Simulation summary

According to LAK on r²SCAN geometries, a Zn atom (neighbours O at 2.00, 2.02 and 2.06 Å; H at 1.61 Å; nearest metal Zn at 3.07 Å; 1.61 Å from the defect) at an O vacancy with one H 2.4 Å away (charge -1; as H on metal; the missing O was bonded to 2 In and 2 Zn; the metals nearest to the vacant site are In at 1.8 Å, Zn at 2.2 Å, In at 2.4 Å, Zn at 2.4 Å and Zn at 3.5 Å) in amorphous In-Zn oxide (In:Zn = 1:2) (remark: such values missed their lab check; a learned potential made the glass; it may ionize in a larger cell; metals trap two of the electrons, and in HSE06 such forms are almost never as stable as charge +1; the sign means little, as η is near 1) has a quadrupole coupling C_Q of ⁶⁷Zn of 18.5 MHz and a field-gradient asymmetry η of 0.91.
At the LAK on r²SCAN geometries level, a Zn atom (bonded to 3 O; to 4 O without the defect; 2.55 Å from the defect) at an O vacancy holding one H (charge +1; as H on metal; the missing O was bonded to 1 Ga and 3 Zn; nearest metals Ga at 1.9 Å, Zn at 2.0 Å, Zn at 2.5 Å, Zn at 2.6 Å and Zn at 3.5 Å) in amorphous Ga-Zn oxide (Ga:Zn = 1:2) (remark: such values missed their lab check; a learned potential made the glass) shows a quadrupole coupling C_Q of ⁶⁷Zn of 50.6 MHz.
According to r²SCAN with semicore states, a Zn atom (bonded to 4 O at 1.90 to 2.07 Å) (the higher in coupling of 2 such) in amorphous Ga-Zn oxide (Ga:Zn = 1:5) (defect-free, quenched sample 5) (remark: such values missed their lab check; a learned potential made the glass) has a quadrupole coupling C_Q of ⁶⁷Zn of 27.3 MHz.
According to HSE06 on r²SCAN geometries, a Zn atom (bonded to 4 O; 3.84 Å from the defect) at interstitial H (charge -1; as H on metal; nearest metals Zn at 1.7 Å, Ga at 1.7 Å, Zn at 2.5 Å, Zn at 2.9 Å and Zn at 3.1 Å) in a-InGaZnO (In:Ga:Zn = 1:3:6) (remark: such values missed their lab check; a learned potential made the glass; usually not the lowest form at this charge; the sign means little, as η is near 1) has a quadrupole coupling C_Q of ⁶⁷Zn of 18.9 MHz.
According to DFT (r2SCAN), a Zn atom (bonded to 4 O; 2.56 Å from the defect) at an O vacancy holding two H (charge +2; as one H on metal and a hydroxyl; the missing O was bonded to 4 Zn; nearest metals Zn at 1.9 Å, Zn at 1.9 Å, Zn at 2.1 Å, Zn at 3.2 Å and Zn at 3.4 Å) in amorphous In-Zn oxide (In:Zn = 1:3) (remark: such values missed their lab check; a learned potential made the glass) has a quadrupole coupling C_Q of ⁶⁷Zn of 13.6 MHz and a field-gradient asymmetry η of 0.42.
According to LAK on r²SCAN geometries, a Zn atom (bonded to 5 O; 2.75 Å from the defect) at interstitial H (charge -1; as H on metal; nearest metals Zn at 1.7 Å, Ga at 1.8 Å, Zn at 2.6 Å, Ga at 2.7 Å and Zn at 2.7 Å) in amorphous oxide of Ga and Zn in the atomic ratio 1:1 (remark: such values missed their lab check; a learned potential made the glass; usually not the lowest form at this charge; the sign means little, as η is near 1) has a quadrupole coupling C_Q of ⁶⁷Zn of 13.2 MHz.
At the LAK on r²SCAN geometries level, a Zn atom (bonded to 4 O; 3.87 Å from the defect) at an O vacancy (charge 0; the missing O was bonded to 2 In and 2 Zn; nearest metals Zn at 1.4 Å, In at 1.8 Å, Zn at 1.9 Å, In at 2.5 Å and In at 3.5 Å) in amorphous In-Ga-Zn oxide (In:Ga:Zn = 2:1:3) (remark: such values missed their lab check; a learned potential made the glass) shows a quadrupole coupling C_Q of ⁶⁷Zn of 25.0 MHz.
At the HSE06 on r²SCAN geometries level, a Zn atom (bonded to 4 O; 3.19 Å from the defect) at two interstitial H from a split H2 (charge 0; as one H on metal and a hydroxyl; the metals nearest to either H are Zn at 1.6 Å, Zn at 2.4 Å, Zn at 2.5 Å, In at 2.6 Å and In at 2.7 Å) in amorphous oxide of In and Zn in the atomic ratio 1:5 (remark: such values missed their lab check; a learned potential made the glass; includes a lasting rearrangement of the glass) shows a quadrupole coupling C_Q of ⁶⁷Zn of -28.3 MHz.
At the LAK on r²SCAN geometries level, a Zn atom (bonded to 5 O at 1.95 to 2.29 Å) in a-InGaZnO (In:Ga:Zn = 5:1:6) (defect-free, quenched sample 7) (remark: such values missed their lab check; a learned potential made the glass) shows a quadrupole coupling C_Q of ⁶⁷Zn of -27.2 MHz.
According to r²SCAN with semicore states, a Zn atom (bonded to 4 O at 1.90 to 2.09 Å) (the lower in coupling of 2 such) in amorphous oxide of In and Zn in the atomic ratio 2:1 (defect-free, quenched sample 7) (remark: such values missed their lab check; a learned potential made the glass) has a quadrupole coupling C_Q of ⁶⁷Zn of -25.9 MHz.